First-principles data

formula & case & functional & remark & H incorporation energy per atom in the vacancy, referenced to H2 gas, charge 0 when empty and 0 when filled, Fermi level at the CBM (negative is favorable) [eV] & H incorporation energy per atom in the vacancy, referenced to H2 gas, charge +2 when empty and 0 when filled, Fermi level at the CBM (negative is favorable) [eV] \\
\hline
doubly H-occupied O vacancy in low-density a-InGaZnO4, ρ = 5.53 g cm⁻³ & mean over sites & DFT-r2SCAN & a learned potential made the glass; not checked against measurements & 0.12 & 0.28 \\